ZrSn4S8Se2 [P3m1] by optB88-vdW (remark: doubtful: it includes the strain energy of another functional's geometry) => enthalpy of formation -0.7 eV per atom
Hg2Be5S6Te [R3m] by GGA-PBEsol => enthalpy of formation -0.6 eV per atom